Calculated properties

formula & space group & case & functional & remark & result \\
\hline
nickel disilicide & Fm-3m, no. 225 & - & r²SCAN & doubtful & density of states within about 0.4 eV of the Fermi level 0.238 states/eV per atom \\
InAlZnO$_4$ & R3m, no. 160 & - & PET-OMat-S (machine-learned potential) & - & volume 11.6 Å³ per atom \\
Cd$_2$STe(11-20) surface & R3m, no. 160 & 6.7 Å film & LDA & - & theoretical band gap 1.50 eV \\
tetragonal cesium bifluoride(100) surface & - & 12.2 Å film & LDA & - & theoretical smallest direct gap 6.416 eV \\
Si$_4$C$_3$Ge & P-4m2, no. 115 & neutral vacant silicon site (VSi) (next to 4 C), 32-atom cell, from the pure elements & PET-MAD-S 1.6 (machine-learned potential) & - & defect formation energy 4.80 eV \\
Zr$_3$TiC$_4$ & Pm-3m, no. 221 & neutral vacant zirconium site (VZr), 32-atom cell & rSCAN & - & density of states within about 0.4 eV of the Fermi level 0.249 states/eV per atom \\
In$_5$GaAl$_4$P$_{10}$ & Pm, no. 6 & - & GGA-PBEsol & - & mean distance from Ga to its 4 nearest neighbours 2.379 Å; mean distance from In to its 4 nearest neighbours 2.512 Å \\
RuCuAl$_4$(100) surface & I422, no. 97 & 5.9 Å film & r2SCAN+SOC & doubtful: it includes the strain energy of another functional's geometry & surface energy 1.81 J/m² \\
Mg$_3$CdZn$_2$O$_6$ & P3m1, no. 156 & - & MACE-MPA-0 (machine-learned potential) & - & bulk modulus 112 GPa \\
magnesium germanium nitride & P3m1, no. 156 & neutral oxygen interstitial (O$_{i}$), under +2% of biaxial strain in the (0001) plane (on the ordered crystal's own axes), 36-atom cell & GGA-PBEsol & - & largest shift of a host atom 0.616 Å \\
gallium(II) sulfide & - & tellurium-on-sulfur substitution (TeS) in a sheet, 1 in 18 & GGA-PBE & - & lattice constant a 3.671 Å; height between the outermost atoms 5.117 Å; mean distance from the doped site to its 3 nearest neighbours 2.645 Å; change in area per atom 1.375 % \\
TiTaSi$_4$ & Amm2, no. 38 & neutral silicon on the titanium site (SiTi), 30-atom cell, from the pure elements & GGA-PBEsol & - & defect formation energy 3.75 eV \\
NiCo$_2$Si$_6$(11-20) surface & P-3m1, no. 164 & 3.8 Å film & r²SCAN & - & surface energy 1.72 J/m² \\
Sc2PCl3 & P4/mmm & S substituting for Cl (4-fold site), 8.33% S & PW91 & doubtful & density of states within about 0.4 eV of the Fermi level 0.326 states/eV per atom \\
TiNb$_7$N$_8$ & Pmm2, no. 25 & - & GGA-PBEsol & - & density of states within about 0.4 eV of the Fermi level 0.274 states/eV per atom \\
epsilon-triiron nitride & - & neutral iron on the nitrogen site (FeN), 24-atom cell, N-rich & SevenNet-0 (machine-learned potential) & - & defect formation energy 3.25 eV \\
WGeSi & - & (110) film, about 9 Å thick, with Ta for the outermost Ge & LDA & - & work function 5.04 eV \\
NbSnS$_2$ & P6$_3$/mmc, no. 194 & gallium-on-tin substitution (GaSn), 1 in 8 & GGA-PBE & - & density of states within about 0.4 eV of the Fermi level 0.360 states/eV per atom \\
Hf3TiS4Se4 & P3m1 & neutral S-on-Se antisite (site 1 of 4), 48-atom cell, from the pure elements & MACE-MPA-0+D3(BJ) (machine-learned potential) & - & defect formation energy -0.52 eV \\
CrGe$_2$Se$_2$S & Immm, no. 71 & - & GGA-PBEsol & doubtful: the cell and its end members may not have kept one structure & energy of mixing from CrGe2Se3 and CrGe2S3 in the Immm structure 14.66 meV/atom \\
silica & - & thin (0001)-oriented layer, about 7 Å thick & PBEsol+D3(BJ) & - & theoretical smallest direct gap 3.450 eV \\
GaBP$_2$ & R3m, no. 160 & - & GGA-PBEsol & - & lattice constant a 3.508 Å; lattice constant c 17.58 Å \\
MgZnO$_2$ & Pmmn, no. 59 & fluorine-on-oxygen substitution (FO) (next to 2 Mg and 4 Zn), under -2% of biaxial strain in the (010) plane, 1 in 16 & SevenNet-l3i5+D3(BJ) (machine-learned potential) & - & substitution energy 0.99 eV \\
PtPdGeSi & Pmc2$_1$, no. 26 & - & GGA-PBE & - & energy of formation -0.50 eV per atom \\